Computed values

NaCa7Ni15O20(PO6)(O2)7 (Pm) by r²SCAN+U -> density 3.69 g/cm^3, electronic DOS g(EF) 0.128 per eV per atom